According to SCAN, α-CsSnBr3 has a hole effective mass mh* harmonically averaged over directions of 0.062 m₀. At the DFT (LDA) level, sinoite (Si2N2O) (-0.8% biaxial strain in the (001) plane) (remark: doubtful) shows a hole effective mass mh* harmonically averaged over directions of 2.534 m₀.